Calculations on NaRb$_{3}$Cs$_{2}$Cl$_{6}$ in C2/m with r2SCAN+rVV10 yield a mean electron mass of 0.44 m_e.